First-principles data

rev-vdW-DF2 run on PH3 on an otherwise clean Ru(0001) surface, non-dissociative adsorption, θ = 0.99 nm⁻² (remark: at best metastable, as a reacted form is lower in r2SCAN+rVV10) finished: shortest interfacial P-Ru bond, adsorbate P to substrate Ru = 2.30 Å